First-principles data

1. AuAg3La6 (No. 11): r²SCAN formation energy from the elements -0.3 eV per atom
2. UGdSr2O6 (No. 225): r2SCAN+U site-projected magnetic moment of Gd 6.80 μ_B, site-projected magnetic moment of U 0.88 μ_B
3. CuV3(PO4)4 (Pm): r2SCAN+U site-projected magnetic moment of Cu -0.71 μ_B
4. Ru2ZrHf3 (No. 123): r²SCAN number of electrons outside the atoms per formula unit 0.09